Simulation summary

Formula & Symmetry & Method & Density of states within about 0.2 eV of the Fermi energy [states/eV per atom] \\
\hline
Y6Al2C & Fm-3m & optB88-vdW & 0.667 \\